First-principles data

Fe4 Ni15 Sn1 (#123) by r2SCAN meta-GGA → mean atoms-in-molecules (AIM) basin volume for Fe 10.2 Å³, mean atoms-in-molecules (AIM) basin volume for Ni 11.3 Å³, mean atoms-in-molecules (AIM) basin volume for Sn 14.6 Å³
BaPdAu2In4 (R-3m) by r2SCAN meta-GGA → bulk modulus B_0 52 GPa
Sr1 Y1 Zn4 (#191) by r2SCAN meta-GGA → mean Bader charge on strontium atoms 1.38 e, mean Bader charge on yttrium atoms 1.57 e, mean Bader charge on zinc atoms -0.74 e
Cd1 F8 Ir1 Li2 (#65) by r2SCAN+SOC → magnetocrystalline anisotropy K 14.1 MJ/m³, magnetocrystalline anisotropy energy 13 meV per magnetic atom, spin magnetization 0.08 T